DFT results

- near-interfacial H_i defect in an a-HfO2/a-SiO2 stack, amorphous HfO2 layer, 1.8 Å away from interface 1, bonded to 1 oxygen when the charge is +1 and to 2 hafnium when it is -1: DFT-HSE06 (remark: one site in one model; a metastable level; the H stays a proton, with its electrons on the stack's own atoms; not converged with the cell's size; this method missed its lab check; includes rebonding) E − EV of amorphous HfO2 for the vertical -1 → 0 transition 0.22 eV, E_rel (q: -1 → 0, after the vertical transition) 2.71 eV, mass-weighted displacement ΔQ between charge states 0 and -1 22.3 amu^½ Å
- near-interfacial O_i defect in an a-HfO2/a-Al2O3 stack, layer: amorphous Al2O3, distance from interface 1: 1.7 Å, bonded atoms: 2 Al + 1 Hf (charge +2), 3 Al (charge -2): DFT-HSE06 (remark: one site in one model; the glass itself may hold the carrier; the defect moves or rebonds away from this site; its depth differs with its charge; this method missed its lab check; includes rebonding) E − EV of amorphous HfO2 for the vertical +2 → +1 transition 5.30 eV, E_rel (q: +2 → +1, after the vertical transition) 4.36 eV, mass-weighted displacement ΔQ between charge states +2 and +1 17.3 amu^½ Å